First-principles data

WC predicts that the (112̄0) facet of rhombohedral Al₂AgNi (space group R3̄m) (5.6 Å film) has a work function of 4.10 eV.

GGA-PBEsol gives rhombohedral Al₂YLaO₆ (space group R32) a mean electron effective mass of 1.30 m_e.

GGA-PBEsol gives a Pt_{In}⁰ center in cubic GaInPt (space group F4̄3m) (24-atom cell) a density of states within about 0.4 eV of the Fermi level of 0.352 states/eV per atom.

DFT-LDA gives the (110) surface of cristobalite-like GeSe2 (space group I-42d) (14.3 Å film) an ionization energy of 6.25 eV.

GGA-PBE predicts that a thin (001)-oriented layer of ZrC (zirconium carbide) (about 9 Å thick) has a lattice constant a of 3.331 Å, a mean distance to the nearest neighbour of 2.298 Å and a height between the outermost atoms of 7.023 Å.

GGA-PBEsol gives the (110) facet of orthorhombic In₄Cu (space group Ccce) (10.9 Å film) a density of states within about 0.2 eV of the Fermi level of 0.387 states/eV per atom.

GGA-PBEsol gives an In_{Cd} center in B2 CdSr (25% In) a lattice constant a of 3.984 Å, a mean distance from the doped site to its 8 nearest neighbours of 3.450 Å and a change in volume per atom of 0.440 %.

DFT-LDA gives orthorhombic ordered Zr₀.₅Ti₀.₅Si₂ (space group Pmmn) a volume of 14.8 Å³/atom.

DFT-LDA predicts that a v_{Si}⁰ center (site 1 of 3) in orthorhombic WNb₃Si₈ (space group Immm) (36-atom cell, from the pure elements) (remark: doubtful: it includes the strain energy of another functional's geometry) has a formation energy of 3.53 eV.

HSE predicts that the (112̄0) facet of rhombohedral SnPbSSe (space group R3m) (4.3 Å film) has an ionization energy of 5.13 eV.

HSEsol gives scheelite-type KTcO4 (space group I41/a) a theoretical band gap of 4.77 eV.

GGA-PBEsol predicts that the (110) facet of tetragonal ordered Ga₀.₅Al₀.₅N (space group P4/mmm) (12.4 Å film) has an ionization energy of 4.40 eV.

PBE+D3(BJ) gives a two-dimensional crystal of monoclinic As₂S₃ (arsenic trisulfide) (space group P2₁/c) (2 layers) a cleavage energy of 0.41 J/m2.

vdW-DF2 gives a Hfᵢ⁰ center in orthorhombic MoHfC (space group Pnma) (24-atom cell, from the pure elements) (remark: doubtful: it includes the strain energy of another functional's geometry) a formation energy of 7.71 eV.

GGA-PBEsol predicts that the (001) surface of Ruddlesden-Popper Sr2TiO4 (space group I4/mmm) (12.5 Å film) has a surface energy of 0.72 J/m2.

GGA-PBEsol gives the (112̄0) facet of rhombohedral RuMgN₂ (space group R3m) (4.9 Å film) (remark: doubtful: it includes the strain energy of another functional's geometry) a surface energy of 0.94 J/m2.